First-principles data

ωB97M-V/C-PCM//B3LYP-D4 run on HF-mediated In–O bond scission in the In2O3 model cluster InF2(H2O)-OIn(OH)2(H2O) in water, 1 M etchant, 3 more waters treated explicitly, bond from the metal to the incoming group forms first (remark: this method missed its lab check; the change with temperature is unreliable; the metal has fewer neighbors than in many solids, so may react far more easily than its film; the metal may hold too few waters; ωB97M-V's barriers on metals are below measured ones; forms with a further bridge, which can be much lower, were left out) finished: log10 k (Eyring, per bond, k in s⁻¹, 80 °C, 1 M etchant) = 4.2
DLPNO-CCSD(T)/CBS//B3LYP-D4 plus ωB97M-V/SMD solvation run on the aqueous cleavage of the Si-H bond of SiH(NH2)2-H (a cluster model of hydrogen-rich nitride or polysilazane) by HF, 3 further explicit waters, etchant at 1 mol/L, associative path (remark: this method missed its lab check; the change with temperature is unreliable; probably overstates the barrier, as another protonated group would leave first) finished: log10 k (Eyring, per bond, k in s⁻¹, 80 °C, 1 M etchant) = -0.5
ωB97M-V/C-PCM//B3LYP-D4 run on SiH2(OH)-SiH3 + ClO⁻ reaction in water (Si–Si bond oxidation, silicon cluster model), 3 additional explicit water molecules, 1 M etchant, single-step oxidation (remark: this method missed its lab check; the change with temperature is unreliable; only the oxidant's O transfer was searched, and its Cl transfer may be much faster) finished: log10 k (Eyring, per bond, k in s⁻¹, 80 °C, 1 M etchant) = 6.1
ωB97M-V/C-PCM//B3LYP-D4 run on water-induced Si–Cl bond scission in the Si(SiH3)3–Cl cluster model of post-halogen-etch Si in aqueous media, in water alone, 1 additional explicit solvent water, direct route with no adduct (remark: this method missed its lab check; the change with temperature is unreliable; rough, as its top isn't a saddle; a lower path may exist) finished: log10 of the pseudo-first-order Eyring rate constant per bond in s⁻¹ at 80 °C in pure water = -0.5, log10 of the pseudo-first-order Eyring rate constant per bond in s⁻¹ at 160 °C in pure water = 0.7
LC-ωPBE-D3(BJ)/SMD//B3LYP-D4 run on aqueous cleavage of the Ge-O bond of Ge(GeH3)2(OH)-OGeH3 (a cluster model of germanium's native oxide) by HF with H3O⁺, 3 additional explicit water molecules, 1 M preassociated etchant, direct pathway without adduct formation (remark: this method missed its lab check; the change with temperature is unreliable; a lower path may exist) finished: per-bond log10 TST rate (rate in s⁻¹) for 1 M preassociated etchant at T = 80 °C = 8.5
ωB97M-V/C-PCM//B3LYP-D4 run on hydrolytic cleavage of the tungsten–oxygen bond of the WO3 model compound WO2(OH)-OWO2OH by H2O in an aqueous medium, model with 2 extra explicit waters, bond hydrolysis in pure water (remark: this method missed its lab check; the change with temperature is unreliable; rough, as its top isn't a saddle; the metal has fewer neighbors than in many solids, so may react far more easily than its film; the metal may hold too few waters; ωB97M-V's barriers on metals are below measured ones; forms with a further bridge, which can be much lower, were left out) finished: log10 of the pseudo-first-order Eyring rate constant per bond in s⁻¹ at 80 °C in pure water = 9.4, log10 of the pseudo-first-order Eyring rate constant per bond in s⁻¹ at 160 °C in pure water = 10.0
LC-ωPBE-D3(BJ)/SMD//B3LYP-D4 run on wet-etch reaction in which aqueous HF2⁻ breaks the Si-Si bond of silicon modeled as a SiF3-SiH(SiH3)2 cluster, microsolvated by 3 extra waters, 1 mol/L etchant, associative route (remark: this method missed its lab check; the change with temperature is unreliable) finished: log10 k (Eyring, per bond, k in s⁻¹, 80 °C, 1 M etchant) = 2.5
r²SCAN-D4/SMD//B3LYP-D4 run on the aqueous cleavage of the Si-N bond of Si(OH)3-NHSi(OH)3 (a cluster model of silicon nitride) by HF with H3PO4, 3 further explicit waters, etchant at 1 mol/L, its parts already together, associative path (remark: this method missed its lab check; the change with temperature is unreliable; rough, as its top isn't a saddle; ωB97M-V's Si-N barriers are far below those from measured etch rates) finished: per-bond log10 TST rate (rate in s⁻¹) for 1 M preassociated etchant at T = 80 °C = 9.0, per-bond log10 TST rate (rate in s⁻¹) for 1 M preassociated etchant at T = 160 °C = 7.5
PBE0-D3(BJ)/SMD//B3LYP-D4 run on the aqueous cleavage of the Si-O bond of Si-OH at a corner of the cube Si8O12, whose other corners bear H (a cluster model of SiO2) by water, 3 further explicit waters, in pure water, associative path (remark: this method missed its lab check; the change with temperature is unreliable) finished: log10 of the pseudo-first-order Eyring rate constant per bond in s⁻¹ at 80 °C in pure water = -2.3, log10 of the pseudo-first-order Eyring rate constant per bond in s⁻¹ at 160 °C in pure water = -1.4
PBE0-D3(BJ)/SMD//B3LYP-D4 run on HF/HCl-induced Si–O scission in Si(OSiH3)2(OH)-OH (a cluster mimicking SiO2) in aqueous medium, 3 extra explicit H2O, [preassociated etchant] = 1 M, associative mechanism (remark: this method missed its lab check; the change with temperature is unreliable) finished: per-bond log10 TST rate (rate in s⁻¹) for 1 M preassociated etchant at T = 80 °C = 1.8
PBE0-D3(BJ)/SMD//B3LYP-D4 run on H3PO4-assisted hydrolysis of the Si–N bond in the silicon nitride cluster model SiF3-NHSi(OH)3 in aqueous solution, microsolvated by 3 extra waters, 1 mol/L etchant, associative route (remark: this method missed its lab check; the change with temperature is unreliable; ωB97M-V's Si-N barriers are far below those from measured etch rates) finished: log10 k (Eyring, per bond, k in s⁻¹, 80 °C, 1 M etchant) = 4.5, log10 k (Eyring, per bond, k in s⁻¹, 160 °C, 1 M etchant) = 5.9
LC-ωPBE-D3(BJ)/SMD//B3LYP-D4 run on reaction in which aqueous H2O2 retains its O–O bond while splitting the Sn–N bond of a SnF3-NHSn(OH)3 cluster mimicking an oxidized tin nitride surface, 1 M etchant, 3 more waters treated explicitly, bond from the metal to the incoming group forms first (remark: this method missed its lab check; the change with temperature is unreliable; the metal has fewer neighbors than in many solids, so may react far more easily than its film; the metal may hold too few waters; ωB97M-V's barriers on metals are below measured ones; forms with a further bridge, which can be much lower, were left out) finished: log10 k (Eyring, per bond, k in s⁻¹, 80 °C, 1 M etchant) = -0.3
ωB97M-V/C-PCM//B3LYP-D4 run on H3PO4-mediated In–O bond scission in the In2O3 model cluster InF2(H2O)-OIn(OH)2(H2O) in water, 1 M etchant, 3 more waters treated explicitly, bond from the metal to the incoming group forms first (remark: this method missed its lab check; the change with temperature is unreliable; the metal has fewer neighbors than in many solids, so may react far more easily than its film; the metal may hold too few waters; ωB97M-V's barriers on metals are below measured ones; forms with a further bridge, which can be much lower, were left out) finished: log10 k (Eyring, per bond, k in s⁻¹, 80 °C, 1 M etchant) = 5.9, log10 k (Eyring, per bond, k in s⁻¹, 160 °C, 1 M etchant) = 7.1
PBE0-D3(BJ)/SMD//B3LYP-D4 run on H3PO4-mediated Si–N bond breaking with H3O⁺ participation in the Si(OH)2F-NHSiH3 cluster model of SiN_x in aqueous media, 3 extra explicit H2O, [preassociated etchant] = 1 M, associative mechanism (remark: this method missed its lab check; the change with temperature is unreliable; ωB97M-V's Si-N barriers are far below those from measured etch rates) finished: per-bond log10 TST rate (rate in s⁻¹) for 1 M preassociated etchant at T = 80 °C = 7.0, per-bond log10 TST rate (rate in s⁻¹) for 1 M preassociated etchant at T = 160 °C = 6.2
ωB97M-V/C-PCM//B3LYP-D4 run on aqueous-phase Si–H hydrolysis by H2O in the Si(SiH3)3-H cluster model of Si, adduct-free direct route in pure H₂O, 2 explicit waters in addition to the reactants (remark: this method missed its lab check; the change with temperature is unreliable) finished: log10 of the pseudo-first-order Eyring rate constant per bond in s⁻¹ at 80 °C in pure water = -12.9, log10 of the pseudo-first-order Eyring rate constant per bond in s⁻¹ at 160 °C in pure water = -9.7
PBE0-D3(BJ)/SMD//B3LYP-D4 run on aqueous cleavage of the In-O bond of In(OH)2(H2O)-OSn(OH)3 (a cluster model of an oxide of In, Ga, Zn or Sn, such as IGZO or ITO) by F⁻, 1 M etchant, 3 more waters treated explicitly, bond from the metal to the incoming group forms first (remark: this method missed its lab check; the change with temperature is unreliable; the metal has fewer neighbors than in many solids, so may react far more easily than its film; the metal may hold too few waters; ωB97M-V's barriers on metals are below measured ones; forms with a further bridge, which can be much lower, were left out) finished: log10 k (Eyring, per bond, k in s⁻¹, 80 °C, 1 M etchant) = 7.4
ωB97M-V/C-PCM//B3LYP-D4 run on splitting of AlF2(H2O)-OAl(OH)2(H2O) (Al2O3 model cluster) at the Al–O bond by H2O2 (its O–O bond remaining unbroken) under aqueous conditions, 1 M etchant, 3 more waters treated explicitly, bond from the metal to the incoming group forms first (remark: this method missed its lab check; the change with temperature is unreliable; the metal has fewer neighbors than in many solids, so may react far more easily than its film; the metal may hold too few waters; ωB97M-V's barriers on metals are below measured ones; forms with a further bridge, which can be much lower, were left out) finished: log10 k (Eyring, per bond, k in s⁻¹, 80 °C, 1 M etchant) = 4.0
PBE0-D3(BJ)/SMD//B3LYP-D4 run on the aqueous cleavage of the Si-C bond of Si(OH)2F-CH3 (a cluster model of a low-k organosilicate) by HF with H3O⁺, 3 further explicit waters, etchant at 1 mol/L, its parts already together, associative path (remark: this method missed its lab check; the change with temperature is unreliable) finished: per-bond log10 TST rate (rate in s⁻¹) for 1 M preassociated etchant at T = 80 °C = -10.9
PBE0-D3(BJ)/SMD//B3LYP-D4 run on Si–Si bond cleavage in the silicon cluster model SiF3-SiH3 by HF2⁻ in the presence of NH4⁺ in aqueous solution, 3 extra explicit H2O, [preassociated etchant] = 1 M, associative mechanism (remark: this method missed its lab check; the change with temperature is unreliable) finished: per-bond log10 TST rate (rate in s⁻¹) for 1 M preassociated etchant at T = 80 °C = 2.5
PBE0-D3(BJ)/SMD//B3LYP-D4 run on aqueous cleavage of the Zn-O bond of Zn(OH)(H2O)2-OGa(OH)2(H2O) (a cluster model of an oxide of In, Ga, Zn or Sn, such as IGZO or ITO) by HF with H3O⁺, with 3 extra waters treated explicitly, 1 mol L⁻¹ preassembled etchant, metal first coordinates the incoming group (remark: this method missed its lab check; the change with temperature is unreliable; the metal has fewer neighbors than in many solids, so may react far more easily than its film; the metal may hold too few waters; ωB97M-V's barriers on metals are below measured ones; forms with a further bridge, which can be much lower, were left out) finished: per-bond log10 TST rate (rate in s⁻¹) for 1 M preassociated etchant at T = 80 °C = 8.4
LC-ωPBE-D3(BJ)/SMD//B3LYP-D4 run on hydrolysis of the Si–C bond of Si(CH3)(OH)2-CH3 (a low-k organosilicate cluster model) in aqueous solution, 3 additional explicit waters, pure water, dissociative mechanism (remark: this method missed its lab check; the change with temperature is unreliable) finished: log10 of the pseudo-first-order Eyring rate constant per bond in s⁻¹ at 80 °C in pure water = -18.6, log10 of the pseudo-first-order Eyring rate constant per bond in s⁻¹ at 160 °C in pure water = -14.4
PBE0-D3(BJ)/SMD//B3LYP-D4 run on Al–O bond cleavage in AlF2(H2O)-OAl(OH)2(H2O) (a cluster model of Al2O3) by HF together with H3O⁺ in aqueous solution, with 3 extra waters treated explicitly, 1 mol L⁻¹ preassembled etchant, metal first coordinates the incoming group (remark: this method missed its lab check; the change with temperature is unreliable; the metal has fewer neighbors than in many solids, so may react far more easily than its film; the metal may hold too few waters; ωB97M-V's barriers on metals are below measured ones; forms with a further bridge, which can be much lower, were left out) finished: per-bond log10 TST rate (rate in s⁻¹) for 1 M preassociated etchant at T = 80 °C = 8.2
PBE0-D3(BJ)/SMD//B3LYP-D4 run on wet-etch step in which aqueous OH⁻ breaks the Si(OH)-Si bond at a Si(111)-like corner of the H-capped Si10 cage, microsolvated by 3 extra waters, 1 mol/L etchant, associative route (remark: this method missed its lab check; the change with temperature is unreliable) finished: log10 k (Eyring, per bond, k in s⁻¹, 80 °C, 1 M etchant) = 3.0
DLPNO-CCSD(T)/CBS//B3LYP-D4 plus ωB97M-V/SMD solvation run on the aqueous oxidation of the Si-H bond of SiH(NH2)2-H (a cluster model of hydrogen-rich nitride or polysilazane) by H2O2, 3 further explicit waters, etchant at 1 mol/L, multistep oxidation (remark: this method missed its lab check; the change with temperature is unreliable) finished: log10 k (Eyring, per bond, k in s⁻¹, 80 °C, 1 M etchant) = -0.1